According to PET-OMAD-S (machine-learned potential), Zn2Cd4Se3Te3 [P3m1, No. 156] has a lowest optical phonon at the zone centre (negative if imaginary) of 19.59 cm⁻¹.
According to PET-OMat-S (machine-learned potential), BaYAgCuO5 [P4mm] (+0.5% biaxial strain in the (001) plane) has an energy relative to the unstrained cell of 0.505 meV/atom and a mean in-plane stress, positive in tension of 1.160 GPa.
At the PBE level, GeCo [Pm-3m] (spins ferromagnetic) (remark: doubtful) shows a density of states within about 0.4 eV of the Fermi level of 0.574 states/eV per atom and a spin polarisation near the Fermi level of -25.29 %.
According to PBE, ordered Sc0.5In0.5N [Cm, No. 8] (-2.25% uniaxial strain along [010]) has a calculated smallest direct gap of 1.325 eV.
At the PBE level, a sheet of Sn2TiS6 shows an ionization energy of 6.77 eV.
According to PBE, RuPdCo2Ge4 [Pm, No. 6] has a net magnetic moment of 0.13 μB/atom.
According to PBEsol, cubic tricesium antimonide (+2.4% uniaxial strain along [110]) has a hole mass (harmonic mean over directions) of 0.601 m_e, an energy relative to the unstrained cell of 0.983 meV/atom and a uniaxial stress, positive in tension of 0.302 GPa.
According to LDA, Mg2CdO3 [C2/m, No. 12] (remark: doubtful) has a hole mass (harmonic mean over directions) of 1.721 m_e.
At the r2SCAN level, ordered Hf0.5Zr0.5O2 [Pmn2_1, No. 31] shows a volume of 12.6 Å³/atom.
At the RPBE level, CuAu-ordered Ga2PAs [P-4m2] (remark: without LO-TO splitting) shows a highest zone-center phonon frequency of 323 cm-1.
At the PBEsol level, Fe4Co5Pd [Cmmm, No. 65] shows a formation energy of 0.07 eV/atom.
According to WC, IrPtO4 [P-3m1, No. 164] (+0.8% biaxial strain in the (0001) plane) has a density of states within about 0.2 eV of the Fermi level of 0.450 states/eV per atom.